Calculated properties

DFT-PBEsol gives Pd9CrTa2 (space group #123) a volume of 14.8 Å^3/atom.
DFT-r2SCAN predicts that Ge2Si7C (space group #44) has a volume of 18.5 Å^3/atom.